Computed values

ScMgMn6Ge5 [R3m, rhombohedral] by r²SCAN -> calculated band gap 0.0 eV